DFT results

Within LAK on r²SCAN geometries, a Zn atom (bonded to 4 O; 3.73 Å from the defect) at an O vacancy (charge +2; the missing O was bonded to 2 In and 1 Ga; nearest metals In at 2.2 Å, Ga at 2.3 Å, In at 2.4 Å, In at 3.3 Å and Ga at 3.6 Å) in low-density non-crystalline InGaZnO$_4$ (mass density 5.53 g/cm³) (remark: such values missed their lab check; a learned potential made the glass) is found to have a C_Q(⁶⁷Zn) of 22.3 MHz.